Task: estimate the SevenNet-0 (machine-learned potential) result for a neutral Li monovacancy (site 3 of 3) in lithium uranium sulfide Li₂US₃ (#12) (pure-element reservoirs, 36-atom supercell).
Answer: formation energy 1.68 eV

Q: What does HSE06 give for paramontroseite VO₂ (#62)?
A: The density of states within about 0.4 eV of the Fermi level is 0.003 states/eV per atom and the largest spin moment on one atom is 0.889 μB.

Q: What does HSE06 give for the Cu₂HgGeS₂Te₂(110) surface (#42) (5.8 Å thick) (remark: doubtful: it includes the strain energy of another functional's geometry)?
A: The surface energy is 0.20 J/m².

Q: What does r²SCAN+D3(BJ) give for Sc₆SiGe₂Br₆ (#12)?
A: The density is 4.177 g/cm³, the mean distance to the nearest neighbour is 2.722 Å, the lattice constant a is 6.656 Å, the lattice constant b is 11.53 Å, the lattice constant c is 9.813 Å and the β of the conventional cell is 103.1 °.

Q: What does HSE06+D3(BJ) give for NbSn2Te4Se2 (C2/m) (remark: doubtful: it includes the strain energy of another functional's geometry)?
A: The formation energy is -0.30 eV per atom.

Task: estimate the HSE06 result for a neutral Al monovacancy (site 2 of 2) in CaAg₆Al₆ intermetallic (#12) (simulation box of 26 atoms).
Answer: density of states within about 0.4 eV of the Fermi level 0.262 states/eV per atom

Task: estimate the r²SCAN result for the ordered In₀.₅Ga₀.₅P(112̄0) surface (#156) (4.0 Å thick).
Answer: electron affinity 3.71 eV

Task: estimate the LDA result for the (101̄0) surface of Li₄BaBi₂ intermetallic (#166) (4.2 Å thick) (remark: doubtful: the cells may differ in a second way, such as a distortion that only some of them made, so their differences needn't come from the stated change).
Answer: computed band gap 0.00 eV

Task: estimate the r²SCAN result for Sn at the Sb position (site 1 of 5) in In₂Ga₄PSb₅ (#156) (substituted fraction x = 1/20).
Answer: lattice constant a 4.334 Å, lattice constant c 21.69 Å, mean distance from the doped site to its 4 nearest neighbours 2.716 Å and change in volume per atom -0.210 %

Task: estimate the DD-RSH-CAM result for Sr at the Rb position in rubidium potassium iridium hydride RbK₂IrH₆ (#225) (substituted fraction x = 1/4) (remark: doubtful: differences from other cells or methods may come from unequal k-meshes, smearings or other settings).
Answer: computed widest gap near the Fermi level 4.178 eV, net spin moment of the cell 0.000 μB and largest spin moment on one atom 0.000 μB

Task: estimate the r²SCAN result for a neutral Te monovacancy (site 4 of 4) in ordered Cd₀.₄Hg₀.₆S₀.₂Te₀.₈ (#8) (pure-element reservoirs, 30-atom supercell).
Answer: formation energy 1.11 eV

Task: estimate the HSE06 result for the (112̄0) surface of CoAu₃Al₆ intermetallic (#156) (6.3 Å thick).
Answer: work function 4.69 eV

Task: estimate the PET-MAD-S 1.6 (machine-learned potential) result for RuPb₂ intermetallic (#136).
Answer: volume 26.3 Å³ per atom

Task: estimate the HSE06 result for a neutral Hg antisite on the Cd site in ordered Cd₀.₅Hg₀.₅S₀.₅Se₀.₅ (#31) (simulation box of 32 atoms).
Answer: computed widest gap near the Fermi level 0.786 eV and computed gap between filled and empty levels 0.786 eV

Q: What does r²SCAN give for the (100) surface of CaZn3Ge2 (C2/m) (14.4 Å film)?
A: The computed band gap is 0.00 eV.

Q: What does PBEsol give for a neutral Ir antisite on the Al site (5-fold site) in LaIr₂Al₃ intermetallic (#63) (pure-element reservoirs, 24-atom supercell)?
A: The formation energy is 1.37 eV.

Q: What does r²SCAN+SOC give for the (010) surface of La4GeP2 (Cmcm) (13.7 Å film) (remark: doubtful: it includes the strain energy of another functional's geometry)?
A: The surface energy is 1.13 J/m².

Task: estimate the HSEsol result for the (110) surface of CaAg₂In intermetallic (#225) (9.8 Å thick).
Answer: computed band gap 0.00 eV

Task: estimate the r²SCAN-L result for a neutral Pd monovacancy (site 4 of 5) in ZrPd₁₄Sn intermetallic (#123) (simulation box of 32 atoms).
Answer: density of states within about 0.4 eV of the Fermi level 0.955 states/eV per atom

Q: What does HSEsol+SOC give for the (112̄0) surface of LaAg₂Zn intermetallic (#166) (11.4 Å thick)?
A: The work function is 3.62 eV.

Task: estimate the r²SCAN result for MgCdTi2N4 (Pc).
Answer: volume 13.2 Å³ per atom

Q: What does r²SCAN+rVV10 give for Co at the vanadium position in tetragonal zircon BiVO₄ (#141) (substituted fraction x = 1/6)?
A: The net spin moment of the cell is 4 μB and the largest spin moment on one atom is 2.577 μB.

Task: estimate the r²SCAN result for Cr at the Rh position in sodium rhodium selenide NaRhSe₂ (#166) (substituted fraction x = 1/7).
Answer: lattice constant a 3.770 Å, lattice constant c 19.83 Å, mean distance from the doped site to its 6 nearest neighbours 2.558 Å and change in volume per atom 0.252 %

Task: estimate the r²SCAN result for Al at the Si position (5-fold site) in calcium platinum gallium silicide Ca₂Pt₄GaSi₃ (#21) (substituted fraction x = 1/9).
Answer: density of states within about 0.4 eV of the Fermi level 0.466 states/eV per atom